DFT results

hybrid DFT (HSE06) predicts that Sr₂Au₃Ag₄ (Fmmm) has a mean atomic volume of 22.2 A^3/atom.